compound	space group	case	method	remark	result
(100)-oriented CoNi2Si6 surface	Immm, #71	5.6 Å thick	LDA	-	computed Eg 0.00 eV
(010)-oriented BaPSe3 surface	P2_1/c, #14	8.1 Å thick	HSE06	doubtful: the step to a band edge, which was taken from another method's bands, may not hold here	computed direct band gap 0.366 eV
ordered K0.5Na2.5AuO	I4/mmm, #139	-	MACE-MPA-0 (machine-learned potential)	-	VRH shear modulus G 19.52 GPa; VRH Young's modulus 48.84 GPa; ω_max(Γ) of the simulation cell 297.1 cm-1
HgMnO3	Pm-3m	-	PBE	-	average volume per atom 11.0 A^3/atom